Calculated properties

## HfVSe4 (P2/m), +1.5% biaxial strain in the (100) plane, other dimensions held
PBE+D3(BJ) results
largest local spin magnetic moment μ_spin: 1.267 Bohr magnetons
energy relative to the unstrained structure: 3.965 meV per atom
average in-plane stress (tensile positive): 1.983 GPa

## ordered Hf0.5Ti0.5S2 (P-4m2)
GW (G₀W₀@PBE) results
calculated bandgap energy: 0.98 eV

## Ta7Fe6 (R-3m), spins alternating (0001) planes
PBE results
DOS within ~0.4 eV of E_F: 1.038 states/eV per atom
largest local spin magnetic moment μ_spin: 1.438 Bohr magnetons
ΔE relative to the FM-initialized calculation: -0.18 meV per Fe atom

## Mn2FeCo (P4/mmm), +2% uniaxial strain along [001]
revPBE results
magnetic moment: 1.78 μ_B/atom